First-principles data

Ba3Mn2S6 in I4/mmm, spins alternating (110) planes by DFT-PBEsol -> V/N 23.8 Å^3/atom